Computed values

Within PBEsol+DMFT, MoIr5 (Cmmm) is found to have a highest long-lived on-site d-electron moment in the paramagnetic (PM) phase of 0.079 μB, a largest unscreened (instantaneous) d-shell local moment of 1.747 μB and a QP mass enhancement of 1.024.
Within PBEsol+DMFT, YHfTiIr2 (F222) is found to have a highest long-lived on-site d-electron moment in the paramagnetic (PM) phase of 0.149 μB, a largest unscreened (instantaneous) d-shell local moment of 1.579 μB and a QP mass enhancement of 1.054.
Within PBEsol+DMFT, VNbCN (I41md) is found to have a highest long-lived on-site d-electron moment in the paramagnetic (PM) phase of 0.576 μB, a largest unscreened (instantaneous) d-shell local moment of 1.851 μB and a QP mass enhancement of 1.578.
Within PBEsol+DMFT, L12 TiIr3 (at 20 GPa) is found to have a highest long-lived on-site d-electron moment in the paramagnetic (PM) phase of 0.030 μB, a largest unscreened (instantaneous) d-shell local moment of 1.570 μB and a QP mass enhancement of 1.014.
VN (P-62m) (on the lattice of TiN) was studied in PBEsol+DMFT, where its highest long-lived on-site d-electron moment in the paramagnetic (PM) phase equals 0.119 μB, its largest unscreened (instantaneous) d-shell local moment equals 1.719 μB and its QP mass enhancement equals 1.329.
CoPb2 (I4/mcm) was studied in PBEsol+DMFT, where its highest long-lived on-site d-electron moment in the paramagnetic (PM) phase equals 0.463 μB, its largest unscreened (instantaneous) d-shell local moment equals 1.479 μB and its QP mass enhancement equals 1.698.
Mg3Mn3Se4Te2 (P3m1) (+2% biaxial strain in the (0001) plane) was studied in PBEsol+DMFT (remark: not the ground state), where its highest long-lived on-site d-electron moment in the paramagnetic (PM) phase equals 4.845 μB and its largest unscreened (instantaneous) d-shell local moment equals 4.861 μB.
Within PBEsol+DMFT, W5MoN6 (P-6m2) is found to have a highest long-lived on-site d-electron moment in the paramagnetic (PM) phase of 0.110 μB, a largest unscreened (instantaneous) d-shell local moment of 1.715 μB and a QP mass enhancement of 1.032.